- the aqueous cleavage of the Si-H bond of Si(GeH3)(SiH3)(OH)-H (a cluster model of SiGe) by water, 3 further explicit waters, in pure water, direct path with no adduct: ωB97M-V/SMD//B3LYP-D4 (remark: this method missed its lab check) effective activation Gibbs energy at 25 °C (maximum rise above the lowest preceding minimum, reactants included) 108.3 kJ mol⁻¹, log10 of the pseudo-first-order Eyring rate constant per bond in s⁻¹ at 25 °C in pure water -6.2
- aqueous Si(OSi(OH)3)(OH)2-NHSiH3, dash indicates the target bond, before onset of attack: B3LYP-D4/C-PCM Si–N(leaving group) distance 1.702 Å
- surface reaction SiCl3N(C(CH3)(NCH(CH3)2))(CH(CH3)2)(ads) → iPr-amd(ads) + SiCl3(ads) on the Ni/Si termination of NiSi(111), iPr-amd: N,N'-diisopropylacetamidinate: rev-vdW-DF2 (remark: this method missed its lab check; only an estimate, as no saddle converged) ETS relative to the gas-phase reactant 0.10 eV
- amorphous InGaZnO4 (cooled at 3 K/ps), Zn atom (bonded to 4 O; 2.41 Å from the defect) at an O vacancy holding two H (charge +2; as one H on metal and a hydroxyl; the missing O was bonded to 3 Ga; nearest metals Ga at 1.6 Å, Ga at 2.1 Å, Ga at 2.7 Å, Ga at 2.9 Å and In at 3.4 Å): r2SCAN (remark: not checked against measurements; a learned potential made the glass; includes a lasting rearrangement of the glass; without the cell's charged background, about 0.2 eV higher per unit of positive charge; with the core hole its sign may differ) initial-state Zn 1s core-level binding energy shift relative to the Zn average in the defect-free film 0.40 eV, defect-induced initial-state shift in the Zn 1s binding energy of the same atom 0.28 eV
- Gd-substituted wurtzite Ga0.75Sc0.25N (12.5% cation-site substitution), fully relaxed, single Ga30Sc12Gd6N48 SQS, single domain: HSE06 (remark: the same calculation in r2SCAN+rVV10 missed its lab check) d33 17.4 pm/V, d31 -6.7 pm/V, d15 -3.1 pm/V, clamped-film piezoelectric coefficient d33,f along c 9.69 pm/V
- unsaturated bond on a Si atom bonded to three other Si atoms, close to the interface of HfSiO4 on Si(001), 0.5 Å into the Si from interface 2, the lower (001) face of Si against HfSiO4, total charge 0, reaction: Si-H → bare Si + H in a nearby bond: HSE06 + transition-state theory with a kT/h prefactor (remark: one path at one site in one model; this method missed its lab check) log10(kf/s⁻¹) with zero-point energy correction at 125 °C -18.1, log10(kf/s⁻¹) with zero-point energy correction at 400 °C -5.2, log10(k_reverse [s⁻¹]) at 125 °C, incl. ZPE 6.1, log10(k_reverse [s⁻¹]) at 400 °C, incl. ZPE 9.1
- reaction AlCpI2* → AlCpI* + I* on Al-terminated Al3Ti(110): RPBE//rev-vdW-DF2 (remark: no saddle was found on the path) ΔE_max of the proposed path vs. adsorbed reactant 0.00 eV, E_max(proposed path) − E(gas-phase reactant) -1.00 eV
- reaction Ta((CH3)3CN)(N(CH3)2)3(g) + 6 Al(C2H5)3(g) → Al3Ta(s) + 3 Al(N(CH3)2)(C2H5)2(g) + (CH3)3CNH2(g) + 12 C2H4(g) + 5 H2(g): optB88-vdW//rev-vdW-DF2 (remark: this method missed its lab check, putting depositions too far uphill) electronic contribution to the reaction energy 9.19 eV, free energy of reaction, ΔGr, at 200 °C and a partial pressure of 1 bar for each gas -0.79 eV, free energy of reaction, ΔGr, at 300 °C and a partial pressure of 1 bar for each gas -2.57 eV, free energy of reaction, ΔGr, at 400 °C and a partial pressure of 1 bar for each gas -4.33 eV
- bulk In2O3 (space group Ia-3), etch reaction 1/2 In2O3(s) + 3 Hdmae(g) → In(dmae)3(g) + 1.5 H2O(g) (dmae = 2-dimethylaminoethoxide): r2SCAN+rVV10 overall reaction energy per removed atom 0.86 eV
- cleavage of the YCl2(OH2)–Cl bond in gas-phase YCl3(OH2): CCSD(T)//ωB97X-D3(BJ) (remark: not checked against measurements) 0 K bond dissociation energy 5.60 eV
- atomic Cl adsorbed on Ir(111): detailed balance with unit sticking on r2SCAN+rVV10//rev-vdW-DF2 (remark: the same calculation in rev-vdW-DF2 missed its lab check on binding energies) log10(kd/s⁻¹) for desorption at 200 °C -21.4, log10(kd/s⁻¹) for desorption at 300 °C -15.1, log10(kd/s⁻¹) for desorption at 400 °C -10.8
- wurtzite aluminum nitride (space group P63mc), nitrogen–aluminum divacancy, charge +1, spin 1/2, about C1 symmetry, nucleus: N with 3 Al at 1.79 to 1.82 Å, 3.4 Å from the atom with the most spin: r2SCAN on HSE06 geometries (remark: in a test radical the isotropic part was over 25% off the all-electron value) ¹⁴N isotropic hyperfine coupling constant 6.73 MHz, ¹⁴N dipolar HFCC A_dip (A∥ = A_iso + 2A_dip) 3.80 MHz